| Formula | System | Theory | Remark | Initial-state ΔBE(O 1s) vs. the O mean in the defect-free film [eV] | Initial-state ΔBE(O 1s) vs. the same atom without the defect [eV] |
|---|---|---|---|---|---|
| amorphous phase of InGaZnO₄ (270 K/ps quench) | O atom (bonded to 1 In and 2 Zn; 1.55 Å from the defect) at interstitial H (charge +1; as a hydroxyl; nearest metals Ga at 2.3 Å, Zn at 2.5 Å, Zn at 2.7 Å, In at 2.8 Å and In at 3.5 Å) | DFT-r2SCAN | not checked against measurements; a learned potential made the glass; includes a lasting rearrangement of the glass; without the cell's charged background, about 0.2 eV higher per unit of positive charge; with the core hole its sign may differ | -0.77 | 0.48 |